Simulation summary

At the r2SCAN+rVV10 on r2SCAN geometries level, the recoil ejection of HfF from the surface of amorphous HfO$_{2}$ with 6.7 OH per nm², then with OH replaced by F at 5.0 per nm² (HfF with its shared ligands kicked outward normal to the surface, its Hf bonded to 5 surface O atoms and its F atoms making 1 bonds to surface Hf, Hf 4.36 Å under the uppermost atom, 1.19 nm², 0 K) (remark: not checked against measurements; a learned potential made the glass) shows a frozen-geometry removal energy E$_{rem}$ of neutral HfF of 20.34 eV.
According to r²SCAN, the recoil ejection of SiHBr from the surface of clean Si(100)-p(2×2) buckled-dimer surface after addition of 5.1 HBr per nm² (whole SiHBr group kicked along the outward surface normal, 2 Si–Si bonds to the surface, group's Si atom 2.12 Å below the topmost atom, 1.18 nm² cell, 0 K) (remark: this method missed its lab check on differences between elements' cohesive energies) has a frozen-geometry removal energy E$_{rem}$ of neutral SiHBr of 4.27 eV.